DFT results

Calculations on Ca2Y2S5 (Amm2) with r²SCAN+rVV10 (remark: the crystal is unstable) yield an energy to give off solid S of 1.59 eV per S atom.
With r²SCAN+rVV10, we obtain for KCuThS3 (Cmcm) an energy to give off solid S of 1.32 eV per S atom and a mass that the first step gives off as S of 3.7 %.
Calculations on NaCuHfS3 (Cmcm) with r²SCAN (remark: the crystal is unstable) yield an energy to give off solid S of 0.94 eV per S atom.
Calculations on KLa2GaS5 (I4/mcm) with r²SCAN+rVV10 (remark: the crystal is unstable) yield an energy to give off solid S of 0.86 eV per S atom.
With r²SCAN+rVV10, we obtain for LaTh2PS4 (Pna21) (remark: the crystal is unstable) an energy to give off solid S of 1.77 eV per S atom.
With r²SCAN+rVV10, we obtain for Rb2Ac3AsS4 (P63/mmc) (remark: the crystal is unstable) an energy to give off solid S of 3.11 eV per S atom.
Calculations on SmCuS2 (P21/c) with r²SCAN yield an energy to give off solid S of 0.97 eV per S atom and a mass that the first step gives off as S of 5.8 %.
Calculations on RbAc2AsS2 (P-3m1) with r²SCAN+rVV10 (remark: the crystal is unstable) yield an energy to give off solid S of 3.71 eV per S atom.
With r²SCAN+rVV10, we obtain for suredaite (PbSnS3) an energy to give off solid S of 0.60 eV per S atom and a mass that the first step gives off as S of 7.6 %.
With r²SCAN+rVV10, we obtain for LaYS3 (lanthanum yttrium sulfide) (Pnma) an energy to give off solid S of 2.21 eV per S atom and a mass that the first step gives off as S of 2.5 %.
With r²SCAN+rVV10, we obtain for Ra2PbSn2S5 (Pc) (remark: the crystal is unstable) an energy to give off solid S of 1.02 eV per S atom.
Calculations on AgScP2S6 (P-31c) with r²SCAN+rVV10 yield an energy to give off solid S of 0.50 eV per S atom and a mass that the first step gives off as S of 35.4 %.
Calculations on KCuHfS3 (Cmcm) with r²SCAN+rVV10 yield an energy to give off solid S of 1.83 eV per S atom and a mass that the first step gives off as S of 5.7 %.
With r²SCAN+rVV10, we obtain for K4Zr3Sn2S10 (C2) an energy to give off solid S of 1.06 eV per S atom and a mass that the first step gives off as S of 7.6 %.
With r²SCAN+rVV10, we obtain for Na2MgIn2S5 (R3m) (remark: the crystal is unstable) an energy to give off solid S of 1.56 eV per S atom.